DFT results

According to PBEsol, SmCoGe(100) (space group Pnma, orthorhombic) (slab thickness = 10.9 Å) has a magnetic moment of 1.80 Bohr magnetons per atom. According to DD-RSH-CAM, Ag2Zn2AlGaTe6 (space group P1, triclinic) has a theoretical bandgap of 1.34 eV. At the PBEsol level, Co4Pt3Ni(010) (space group Immm, orthorhombic) (slab thickness = 7.5 Å) shows an E_surf of 2.59 J/m^2. At the WC level, Fe2CoNi3 (space group Cmmm, orthorhombic) shows a mean density of states in a window of roughly ±0.2 eV centred on EF of 0.749 states/eV per atom, a near-EF spin polarization of -57.04 % and a maximum spin magnetic moment on a single atom of 2.792 μ_B. According to HSE12s, Nb3Rh7(100) (space group C2/m, monoclinic) (slab thickness = 13.7 Å) has a mean density of states in a window of roughly ±0.2 eV centred on EF of 0.513 states/eV per atom. At the LDA level, a neutral N interstitial in Sc2InN3 (space group Pmmm, orthorhombic) (24 atoms per supercell, pure elements as reference) (remark: doubtful: it includes the strain energy of another functional's geometry) shows an energy of formation of 2.35 eV. At the r2SCAN level, SrAgCrSe3 (space group P21/m, monoclinic) shows a maximum spin magnetic moment on a single atom of 3.108 μ_B. At the rVV10 level, Ti substituting for Sn in CuSbSnS4 (space group Imma) (1 in 4) shows a mean density of states in a window of roughly ±0.4 eV centred on EF of 0.265 states/eV per atom.